formula, symmetry, case, theory, minimum optical phonon frequency ω_min at the Γ point (imaginary modes negative) [cm⁻¹]
C16H6S6, C2/c, at 1.5 GPa, r2SCAN+D3(BJ), 41.42
indium(II) telluride, -, freestanding sheet, r2SCAN, 32.70
RbCuGeF6, P312, -, PET-MAD-S 1.6 (machine-learned potential), 24.13
YNb2Al4, I4/mmm, -, HSE06, 134.6
Ti6CrNi5, Cmmm, -, PBEsol, 42.48
LaAgIn2Al, I-4m2, -, PET-OMat-S (machine-learned potential), -29.12
Sb4TeSe3I4, P3m1, -, rVV10, 49.47
CoInRu4, Pm, -, MACE-MPA-0 (machine-learned potential), 61.33
MgSn4S2Te3, I4/mmm, -, PET-OMat-S (machine-learned potential), -85.71
RhPt3Cu2Al3, Pmm2, -, MACE-MPA-0 (machine-learned potential), -147.4
C20H28F2O4, P21/c, -, HSE06+D3(BJ), 28.22
Mg2PbF6, P-31m, -, PBEsol, 83.93
Ca3SbBrCl2, P4/mmm, -, PET-MAD-S 1.6+D3(BJ) (machine-learned potential), 43.35
UV2, Fd-3m, "uniaxial ε_[001] = +4.5%, ε_⊥ = 0", PBEsol, 79.12
Zr3In, P63/mmc, -, MACE-MPA-0 (machine-learned potential), 61.84
Re6CoNi, P-6m2, -, MACE-MPA-0 (machine-learned potential), 37.17